Computed values

TiZn4Zr3 in P4/mmm, No. 123 | DFT (r2SCAN) | net moment: 0.00 μB per atom
CuPdV3 in I4mm, No. 107 | DFT (r2SCAN) | net moment: 0.00 μB per atom
Ga31O48Y in P1, No. 1 | r²SCANh | net moment: 0.00 μB per atom
TaTe4 in P4/mcc, No. 124 | r²SCAN+rVV10 | net moment: 0.00 μB per atom
AsPdSn in P21/c, No. 14 | r²SCAN+rVV10 | net moment: 0.00 μB per atom
Al4LaMg8 in I4/mmm, No. 139 | DFT (r2SCAN) | net moment: 0.00 μB per atom
Sb3Te2 in R-3m, No. 166 | DFT (r2SCAN) | net moment: 0.00 μB per atom
CdMg2Se3 in C2/m, No. 12 | r²SCAN+rVV10 | net moment: 0.00 μB per atom
CHf2N4 in P-3m1, No. 164 | r²SCANh | net moment: 0.00 μB per atom
Fe3RuSc2 in P63/mmc, No. 194 | r²SCAN+rVV10 | net moment: 1.04 μB per atom
CoZn3 in I4/mmm, No. 139 | DFT (r2SCAN) | net moment: 0.26 μB per atom
GaKSb4 in Pnma, No. 62 | r²SCAN+rVV10 | net moment: 0.00 μB per atom
Ba16HfO48Ti3Zr12 in I4mm, No. 107 | r²SCANh | net moment: 0.00 μB per atom
As3Cd2PSn2 in C2, No. 5 | HSEsol | net moment: 0.00 μB per atom
B2Li4MnO6 in Pnnm, No. 58 | hybrid DFT (HSE06) | net moment: 0.00 μB per atom
AlB2-type B2Zr | DFT (PBEsol) | net moment: 0.00 μB per atom
Cu2GeHgS2Te2 in C2, No. 5 | r²SCAN+rVV10 | net moment: 0.00 μB per atom
LaNi10Y in Pmmm, No. 47 | DFT (r2SCAN) | net moment: 0.30 μB per atom
BaLaCuS3 in Cmcm | DFT (r2SCAN) | net moment: 0.00 μB per atom
Al5CuW2 in P-4m2, No. 115 | DFT (r2SCAN) | net moment: 0.00 μB per atom
As2HgSn in P-4m2, No. 115 | r²SCAN+rVV10 | net moment: 0.00 μB per atom
YZn5 in P6/mmm | DFT (r2SCAN) | net moment: 0.00 μB per atom
B4GdMn in Pbam, No. 55 | DFT (r2SCAN) (remark: the magnetic order is undecided) | net moment: 0.85 μB per atom
C8Mg15Sr in F-43m, No. 216 | r²SCANh | net moment: 0.00 μB per atom
RhS3Si in R-3, No. 148 | r²SCAN+rVV10 | net moment: 0.00 μB per atom
AlHoTc in Imma, No. 74 | DFT (r2SCAN) (remark: 4f moments left out) | net moment: 0.00 μB per atom
Bi2Sb2Se3Te3 in R3m, No. 160 | r²SCAN+D4 | net moment: 0.00 μB per atom
Y6CoBi2 in Imm2 | DFT (r2SCAN) | net moment: 0.42 μB per atom
O4TiZn2 in Imma, No. 74 | DFT (r2SCAN) | net moment: 0.00 μB per atom
Gd3SbO7 in Cmcm | DFT (r2SCAN) (remark: the magnetic order is undecided) | net moment: 0.00 μB per atom
PdRh2Te6 in C2/m, No. 12 | DFT (r2SCAN) | net moment: 0.00 μB per atom
B4BaO7 in Pnma, No. 62 | DFT (r2SCAN) | net moment: 0.00 μB per atom